{"compound": "orthorhombic TiRhSi(102) surface", "space_group": "Pnma", "method": "DFT (r2SCAN)", "surface energy per unit area [J/m2]": 2.4}
{"compound": "tetragonal TiMn2Al5(114) surface", "space_group": "I4/mmm", "method": "DFT (r2SCAN)", "surface energy per unit area [J/m2]": 1.6}
{"compound": "rhombohedral Ca7Zr8Ge(BO3)16(01-12) surface", "space_group": "R3", "method": "DFT (r2SCAN)", "surface energy per unit area [J/m2]": 0.8}
{"compound": "rhombohedral Ta2V2C3(10-14) surface", "space_group": "R-3m", "method": "DFT (r2SCAN)", "surface energy per unit area [J/m2]": 2.4}
{"compound": "tetragonal LaMnCuP2(001) surface", "space_group": "I-4m2", "method": "DFT (r2SCAN)", "surface energy per unit area [J/m2]": 1.0}
{"compound": "tetragonal NdCo2Ge2(116) surface", "space_group": "I4/mmm", "method": "DFT (r2SCAN)", "surface energy per unit area [J/m2]": 1.4}
{"compound": "orthorhombic NiIrGe2(011) surface", "space_group": "Pmn21", "system": "spin polarisation off", "method": "DFT (r2SCAN)", "surface energy per unit area [J/m2]": 1.7}
{"compound": "orthorhombic Sc2BiTe(011) surface", "space_group": "Pbcm", "method": "r2SCAN+rVV10", "surface energy per unit area [J/m2]": 1.0}